* Sn3Ge2Pb in P3m1: PET-OMat-S (machine-learned potential) (remark: without LO-TO splitting) top zone-centre optical mode 195 cm^-1
* TiW in Cmmm: PBEsol (remark: without LO-TO splitting) top zone-centre optical mode 239 cm^-1
* KScZr2O6 in Amm2: MACE-MPA-0 (machine-learned potential) (remark: without LO-TO splitting) top zone-centre optical mode 772 cm^-1
* ordered Ge0.375Si0.625 in Cmm2, [010] axis strained uniaxially by -1.6%: GFN1-xTB (tight binding) (remark: without LO-TO splitting) top zone-centre optical mode 435 cm^-1